DFT results

formula & symmetry & system & method & remark & result \\
\hline
h-BN & - & $\mathrm{O_{N}}$-$\mathrm{Si_{B}}$ associate, at the measured lattice, charge -1, spin 1/2, about C1 symmetry, nucleus: B with 3 N at 1.42 to 1.46 Å, 2.58 Å from the atom with the most spin & HSE & this charge is never the stable one & quadrupole coupling eQVzz/h of ¹¹B 3.71 MHz; field-gradient asymmetry η 0.11; net spin on the atom (in its Voronoi cell) 0.009 electrons; net s spin on the atom (in its PAW sphere) 0.001 electrons; net p spin on the atom (in its PAW sphere) 0.002 electrons \\
wurtzite AlN & P6$_3$mc, No. 186 & $\mathrm{B_{Al}}$-$\mathrm{Ca_{Al}}$ associate, charge 0, spin 1/2, about Cs symmetry, nucleus: B with 3 N at 1.44 to 1.54 Å, part of the defect, 2.84 Å from the atom with the most spin & r2SCAN on HSE06 geometries & - & quadrupole coupling eQVzz/h of ¹¹B 3.39 MHz; net spin on the atom (in its Voronoi cell) -0.003 electrons \\